HSE06 gives HSe₂V (R3m) a theoretical least direct gap of 2.37 eV and a theoretical band gap with spin-orbit coupling of 1.39 eV. r²SCAN predicts that Y2Ni3 (Fdd2) has a colour CIELAB (L*) of 80, a colour CIELAB (a*) of 1, a colour CIELAB (b*) of 3 and a colour CIELAB (C*) of 4. r2SCAN+U predicts that C₂Cr₂Li₃O₁₄P₂ (P1) has an electron mass (at 4° from b) of 2.9 m_e and an electron mass (at 10° from a) of 14 m_e. r²SCAN predicts that Al₄PdY₂Zn₃ (P4̄m2) has a unscreened plasma energy of free electrons of 5.09 eV, a lowest plasmon of 13.94 eV, a plasmonic quality −ε1/ε2 at 633 nm of 0.01, a sunlight absorbed by an opaque piece of 40 %, a daylight through a 10 nm film of 24 % and a width of hyperbolic range of 0.00 eV. HSE06 predicts that K₂Pa₂S₅ (Cmce) has a sizes of the largest moments within atomic spheres (Pa) of 0.85 μB. r²SCAN gives OsSi₃Sm (I4mm) an absorption of a small sphere in water (400 to 700 nm) of 12 μm²/μm³ and an absorption of a small sphere in water (700 to 1350 nm) of 4.2 μm²/μm³. r²SCAN gives Fe₂IrNi₃ (P2₁/m) a site moments (Ir) of 0.72 μB. r²SCAN predicts that CaAuZn5 (Pnma) has a nearest neighbours (Zn–Zn) of 2.48 Å, a nearest neighbours (Au–Zn) of 2.62 Å and a nearest neighbours (Ca–Zn) of 2.98 Å.